First-principles data

crystal  case  method  remark  result
oxidative addition Rh(CH2CHCH2)(CO)2(g) + SiH2Cl2(g) → Rh(CH2CHCH2)(SiH2Cl)Cl(CO)2(g)  -  r2SCAN-D4//ωB97X-D3(BJ)  the same calculation in ωB97M-V missed its lab check on transition metals' reaction enthalpies; the path may end in a higher isomer of the product  ΔH_rxn at 298 K 8.2 kJ/mol
bare cubic TaN(100), distorted  reaction HfCl3* → HfCl2* + Cl* (further dissociation; following HfCl4 → HfCl3* + Cl*; the grafted Hf is bonded to one N of the surface), 1.54 nm² cell  r2SCAN+rVV10  not checked against measurements; the ideal slab's distortion is peculiar to this cell  activation energy of the reverse reaction 0.03 eV
adsorbed SiH3N(CH3)2 splitting into adsorbed N(CH3)2 and adsorbed SiH3 on the Si-terminated (10-12) facet of TaSi2, precovered with 7.9 CH3O nm⁻²  1.53 nm² surface supercell  harmonic transition-state theory on RPBE//rev-vdW-DF2  the layer has a lower arrangement that the search missed; the surface itself rearranges; counts from the reactant's rearranged layer; the top may be too high, as its layer is in a higher form than the reactant's; the search may have missed a lower arrangement of the layer; may include a further rebuilding of the surface; only an estimate, as no saddle converged; may be too fast, as any rise to the separated fragments isn't counted  base-10 logarithm of the reaction probability per incident gas molecule at 300 °C, if not blocked by the layer -34.5
N-decorated O vacancy near the interface of amorphous Al2O3 on amorphous InGaZn4O7  in the amorphous InGaZn4O7, 1.0 Å away from interface 1  hybrid DFT (HSE06)  one site in one model; the glass itself may hold the carrier; a nearby site is lower; a lower state of another sort isn't counted; includes a wider rearrangement of the stack; an unsure charge correction; this method missed its lab check  Fermi level above the amorphous InGaZn4O7 VBM at which charge states +5 and +2 have equal formation energy 0.96 eV